Calculated properties

At the DFT-r2SCAN level, a Hg-for-Zn substitution in Fr2ZnSe2 (Ibam) (1 in 6) shows a substitution energy of 1.09 eV.
According to r2SCAN+rVV10, a Ge-for-Sb substitution in Sb2STe2 (R-3m) (1 in 14) has a substitution energy of 0.55 eV.